revPBE run on Ge3Si3N8 in P-6, Al substituting for Ge, 1 in 6 (remark: doubtful: it includes the strain energy of another functional's geometry) finished: substitution energy = -1.8 eV
PBEsol run on AlB2-type YB2 in P6/mmm, C substituting for B, 1 in 16 (remark: doubtful) finished: substitution energy = 0.5 eV
MACE-MPA-0 (machine-learned potential) run on GaAl3O6 in R3, Ge on the Ga site, 1 in 4 finished: substitution energy = 1.7 eV
AM05 run on ThSb2 (thorium diantimonide) in Cmme, Pb on the Sb site (5-fold site), under +1.5% of biaxial strain in the (110) plane, 1 in 16 (remark: doubtful: it includes the strain energy of another functional's geometry) finished: substitution energy = 1.4 eV
PBE+D3 run on CSi3 in R3m, As on the Si site (next to 3 C), 1 in 21 (remark: doubtful: it includes the strain energy of another functional's geometry) finished: substitution energy = 1.0 eV
r²SCAN+rVV10 run on WMoS2Te2 in P-6m2, P on the S site, under -1.6% of biaxial strain in the (0001) plane (on the ordered crystal's own axes), 1 in 8 finished: substitution energy = 1.3 eV
PBE run on InGaAlN3 in Imm2, Si substituting for In, 1 in 5 (remark: doubtful: it includes the strain energy of another functional's geometry) finished: substitution energy = -1.6 eV
PBE run on wurtzite InN in P63mc, O substituting for N, 1 in 18 finished: substitution energy = -2.6 eV
PBE run on Co9S8 in I4/mmm, Mn substituting for Co (7-fold site), 1 in 18 finished: substitution energy = 0.2 eV
rVV10 run on TiSnSe4 in P3m1, Cr on the Sn site, 1 in 4 finished: substitution energy = -0.4 eV
PBEsol run on Na3As-type rubidium antimonide, Se on the Sb site, 1 in 6 finished: substitution energy = -1.1 eV
PBEsol run on rock-salt PbTe in Fm-3m, Ag substituting for Pb, 1 in 16 (remark: doubtful: it includes the strain energy of another functional's geometry) finished: substitution energy = 1.3 eV